Simulation summary

a Si vacancy with added 2 H near the interface of pseudomorphic Si0.75Ge0.25 on Si(001), 3.4 Å into the Si0.75Ge0.25 from interface 1 / DFT-HSE06 (remark: one site in one model; not checked against measurements) / total binding energy with respect to 2 isolated H atoms (positive = stable), with the charge state held at -2: 4.95 eV / Eb relative to 2 isolated H atoms (Eb > 0 if bound), EF at midgap of Si0.75Ge0.25: 5.87 eV / energy released on binding 2 free H atoms, EF = E_CBM of Si0.75Ge0.25: 5.14 eV
zinc-blende SiGe, vacancy–phosphorus complex (V_{Ge}–P_{Ge}), ordered-alloy cell, spin magnetization 0 μB with defect charge +1 and 1 μB with defect charge 0, defect charge 0 taken in a metastable atomic arrangement / DFT-r2SCAN (remark: the same atoms are lower as another defect; such values missed their lab check) / Franck–Condon shift dFC in charge state +1, from the geometry of charge state 0: 0.09 eV / Huang–Rhys factor on the q = +1 potential energy surface, starting from the q = 0 structure: 10 / effective phonon energy ħΩ in charge state +1, along the +1/0 configuration coordinate: 9 meV / Franck–Condon shift dFC in charge state 0, from the geometry of charge state +1: 0.10 eV / Huang–Rhys factor on the q = 0 potential energy surface, starting from the q = +1 structure: 13 / effective phonon energy ħΩ in charge state 0, along the +1/0 configuration coordinate: 8 meV
Pt [Fm-3m], Al on Pt's site at the 1/2⟨110⟩ 60° dislocation, Burgers vector 1/2⟨110⟩, line along ⟨110⟩, glide plane (111), one defect per 8.3 Å of line / DFT-PBEsol (remark: the same calculation in r2SCAN missed its lab check in other metals; only the best place tried, as it's hardly bound or is repelled) / Eb to the dislocation, positive if attractive: 0.02 eV
outward diffusion of N at the Nb(110) surface, 1.6 N atoms/nm², from its most stable site 2.15 to 4.3 Å deep to that up to 2.15 Å deep / r2SCAN+rVV10 + harmonic transition-state theory on rescaled rev-vdW-DF2 geometries and vibrations (remark: the same calculation in rev-vdW-DF2 missed its lab check) / base-10 logarithm of the rate constant in s⁻¹ at 200 °C: -7.8 / base-10 logarithm of the rate constant in s⁻¹ at 300 °C: -4.1 / base-10 logarithm of the rate constant in s⁻¹ at 400 °C: -1.6
fluorine-terminated (101) surface of α-cristobalite SiO2 with 4.9 F atoms/nm², F atom (in CF2; bonded to C; one of 2 alike) of reacted CF2 (turned into CF3 (with F from the slab, on Si)), at a coverage of 0.61/nm² / HSE06 ΔSCF on r2SCAN+rVV10 geometries (remark: not checked against measurements; other products may be lower) / F 1s XPS chemical shift referenced to the F atom bonded to C in the free CF2 molecule: -1.77 eV
Cl-terminated Ge(001)-(2×1), reaction P(SiH3)3(g) + Cl* → P(SiH3)2* + SiH3Cl(g) (exchange with a surface group; the two bonds swap partners) at a surface Ge atom, 2.56 nm² surface cell / rev-vdW-DF2//r2SCAN+rVV10 (remark: not checked against measurements; includes a rearrangement after desorption) / ΔE_des of the gaseous product: -0.22 eV
a free-standing (-111) film of 6 cation layers cut from monoclinic (P21/c) Hf0.5Zr0.5O2, Hf and Zr in alternate planes, bare, doped with 2 Ga for Hf and 1 O vacancy per 44 Å² cell, dopants in the second cation layer / LDA on r2SCAN+rVV10 geometries (remark: the same calculation in r2SCAN+rVV10 missed its lab check; includes a move of the O vacancy to the surface) / segregation energy per Ga atom from the film center, negative if favored: -0.367 eV per Ga
hydroxylated (-111) surface of monoclinic HfO2 with 2.3 terminal OH/nm² and 2.3 bridging OH/nm², band of the antisymmetric Mo-O stretch of O bonded to Hf and Mo (mixed with the bend of OH bonded to two Hf; the lower in wavenumber of 2 such; one mode per cell) at the reacting site after the step O-H* + O-MoO2Cl* → (O)2MoO2* + HCl (earlier: MoO2Cl2 binds at O-H and loses Cl as HCl), cell area 1.3 nm² / r2SCAN+rVV10 (remark: such values missed their lab check in r2SCAN+rVV10; other bonds also changed, which the equation doesn't show; the product may have lower forms) / vibrational frequency in the harmonic approximation: 716 cm-1
gaseous SiH(NSi2H6), name: (disilylamido)hydridosilicon / G0W0@ωB97X-D3(BJ)//ωB97X-D3(BJ) / vertical ionization energy from occupied level 1 (counted from the HOMO, degenerate levels as one): 9.0 eV / vertical ionization energy from occupied level 2 (counted from the HOMO, degenerate levels as one): 10.8 eV / vertical ionization energy from occupied level 3 (counted from the HOMO, degenerate levels as one): 12.3 eV / vertical ionization energy from occupied level 4 (counted from the HOMO, degenerate levels as one): 12.3 eV / vertical ionization energy from occupied level 5 (counted from the HOMO, degenerate levels as one): 12.8 eV / vertical ionization energy from occupied level 6 (counted from the HOMO, degenerate levels as one): 13.2 eV
MoCl4 + CH3SH → Mo(CH3S)Cl3 + HCl (gas-phase protonolysis) / ωB97X-D3(BJ) / Mo-S distance (new bond, first product): 2.24 Å / MBO of the newly formed Mo–S bond in product 1: 1.32 / Hirshfeld stockholder charge on the first product's molybdenum atom: 0.56 e / H-Cl distance (new bond, second product): 1.28 Å / MBO(H–Cl) for the new bond in the second product: 0.99
HZO [Pc], silicon–carbon complex (Si_{Hf}–C_{O}), polar orthorhombic phase, Hf and Zr in alternate (001) planes, charge +2, at a 4-fold site of O, C1 symmetry, local vibrational mode: the highest of 3 / DFT-r2SCAN (remark: its lab check passed, but had no case like this) / harmonic vibrational frequency shift on substituting ¹³C for the defect's ¹²C: -26.9 cm-1 / harmonic vibrational frequency shift on substituting ³⁰Si for the defect's ²⁸Si: -2.5 cm-1 / harmonic wavenumber shift Δν for ¹⁸O-for-¹⁶O substitution at one oxygen atom 1.44 Å from the defect's carbon: -8.2 cm-1
gaseous ZrOBr, name: bromooxozirconium / binary-encounter-Bethe (BEB) theory on G0W0 levels//ωB97X-D3(BJ) (remark: not checked against measurements) / total electron impact ionisation cross-section at 8 eV: 0.145 Å² / total electron impact ionisation cross-section at 10 eV: 0.500 Å² / total electron impact ionisation cross-section at 12 eV: 1.33 Å² / total electron impact ionisation cross-section at 15 eV: 3.42 Å² / total electron impact ionisation cross-section at 20 eV: 6.08 Å² / total electron impact ionisation cross-section at 30 eV: 9.09 Å²
Zn2SnO4 (P4122) with Cl on 3.12% of the O sites (1.5×10²¹ cm⁻³), periodic array of neutral dopants, site beside 3 Zn and 1 Sn, at the undoped r2SCAN lattice, site symmetry 1, no spin-orbit coupling / TASK on r2SCAN geometries (remark: not checked against measurements) / M_rms·V_cell for dopant scattering of electrons (q = 0.81 Å⁻¹, states 1.69 eV from Ec): 9 eV Å³
TaCl(ads) → Ta(ads) + Cl(ads) on Al3Ta(110) (Al termination) with 17.2 Al nm⁻² preadsorbed, surface cell area 1.4 nm² / RPBE//rev-vdW-DF2 (remark: the surface itself rearranges; an adsorbed state may be short-lived; a lower path, on which other bonds change too, may exist; the top lies below the separated reactants or products) / reverse reaction barrier with respect to separately adsorbed products: -0.03 eV
CH3OH* → CH3O* + H* on EtCp-precovered Ru(10-15) (1.8 EtCp/nm²), surface cell area 1.69 nm² / optB88-vdW//rev-vdW-DF2 (remark: the same calculation in rev-vdW-DF2 missed its lab check on clean surfaces' barriers) / forward barrier Ea,fwd, referenced to the adsorbed reactant: 0.52 eV / reverse reaction barrier with respect to separately adsorbed products: 1.50 eV
α-germanium selenide [Pnma], barium on the germanium site (Ba_{Ge}), growth conditions chosen to minimise the dopant's formation energy, chemical potentials of -4.77 eV (Ba) and 0 eV (Ge) referenced to the elements / r2SCAN+rVV10 with HSE06 band edges (remark: not checked against measurements) / defect formation energy at the valence band maximum (q = 0): 0.93 eV / defect formation energy with EF halfway between the VBM and CBM: 0.93 eV
Cu(111) (clean surface), C atom (bonded to 3 H and N; one of 4 alike) of intact adsorbed SiH2(NMe2)2, at a coverage of 1.14/nm² / r2SCAN ΔSCF on r2SCAN+rVV10 geometries (remark: its lab check passed, but had no case like this; the hole is probably overscreened in this small cell) / C 1s core-level binding energy (CLBE, Fermi-level reference, aligned to one measured peak): 285.96 eV
4H-silicon carbide, chlorine–boron complex (Cl_{C}–B_{C}), 4H polytype, charge -1, spin 1/2, on the hexagonal site of C and the quasi-cubic site of C, about C1 symmetry, nucleus: Cl with 3 Si at 2.20 to 2.45 Å, part of the defect, 2.45 Å from the atom with the most spin / r2SCAN on HSE06 geometries / eQV_zz/h for ³⁵Cl: 16.8 MHz / Voronoi atomic spin population ρ: 0.017 electrons
nickel monoaluminide [Pm-3m], fully relaxed (001)[100] shear deformation / DFT-r2SCAN / length of the most stretched Ni–Ni bond at 0% shear strain: 2.860 Å / length of the most stretched Ni–Ni bond at 1.4% shear strain: 2.861 Å / length of the most stretched Ni–Ni bond at 3.5% shear strain: 2.866 Å / length of the most stretched Ni–Ni bond at 7% shear strain: 2.884 Å / length of the most stretched Ni–Ni bond at 10.5% shear strain: 2.914 Å / length of the most stretched Ni–Ni bond at 14% shear strain: 2.958 Å
aqueous dissociation step [Ag(C2O4)(H2O)2]⁻ = [Ag(C2O4)(OH)]²⁻ + H2O + H⁺, ligand, in any protonation state: oxalate / ωB97M-V/SMD//B3LYP-D4 with no outer waters and a literature proton hydration energy (remark: this method missed its lab check; the method's mean absolute error on like measurements is 4.1 log units) / acid dissociation constant (pKa) at 25 °C: 11.8 / ΔG°_rxn(25 °C): 67.3 kJ mol⁻¹
N dangling bond back-bonded to two Si with F added, near the interface of Si3N4 with the polar faces of GaN, interface 2, GaN (000-1) (N face)/amorphous Si3N4, d = 1.8 Å into the Si3N4 / DFT-r2SCAN (remark: one site in one model; one charge is only metastable; the glass itself may hold the carrier; a lower structure may be missing; the passivant doesn't stay bonded at the defect; the defect moves or rebonds away from this site; a nearby site is lower; a lower state of another sort isn't counted; the same calculation in HSE06 missed its lab check) / 0/-1 CTL relative to the GaN VBM: -0.29 eV
H-terminated Si(001)-(2×1) except at the reaction site, reaction Si4H10(g) → Si2H5* + Si2H5* (dissociative adsorption) at the two atoms of one dimer (bare Si and bare Si), 2.36 nm² surface cell / transition-state theory on r2SCAN+rVV10 (remark: this method missed its lab check on barriers; a lower path may exist) / log10 r (r in s⁻¹ per free site), from the gas phase at 1 Torr and 400 °C: 1.0 / log10 r (r in s⁻¹ per free site), from the gas phase at 1 Torr and 600 °C: 0.8 / log10 r (r in s⁻¹ per free site), from the gas phase at 1 Torr and 800 °C: 0.8 / log10 r (r in s⁻¹ per free site), from the gas phase at 1 Torr and 1000 °C: 0.8 / common logarithm of the rate constant in s⁻¹ for the adsorbed reactant to cross the barrier at 400 °C: 9.1 / common logarithm of the rate constant in s⁻¹ for the adsorbed reactant to cross the barrier at 600 °C: 10.1
CaF2 [Fm-3m], Y on Ca's site next to a vacancy of Ca, in its lowest form at each charge / DFT-HSE06 (remark: the supercell may bias an open shell's anisotropy; not checked against measurements) / formation energy change ΔE_form of the defect in charge state 0 for a -1.5% hydrostatic change in cell volume: 43 meV / formation energy change ΔE_form of the defect in charge state 0 for a +1.5% hydrostatic change in cell volume: -54 meV / strain-induced change in formation energy of the defect in charge state 0, most favourable orientation, (001) biaxial strain of -2%: -5 meV / strain-induced change in formation energy of the defect in charge state 0, most favourable orientation, (001) biaxial strain of +2%: -241 meV / change in defect formation energy at -1% strain under uniaxial stress along [110] for charge state 0, most favorable orientation: 1 meV / change in defect formation energy at +1% strain under uniaxial stress along [110] for charge state 0, most favorable orientation: -28 meV
a 2-atom Fe cluster on bare MgO(100), lowest form found, unreacted with the surface / DFT-PBEsol (remark: the same calculation in r2SCAN+rVV10 missed its lab check) / Eb/n relative to isolated adatoms (positive = attractive): 0.90 eV / energy cost of splitting off one atom as an isolated adatom: 1.79 eV / energy per atom relative to the bulk metal: 3.09 eV / mean adsorption energy per atom relative to free atoms (positive = exothermic): 2.57 eV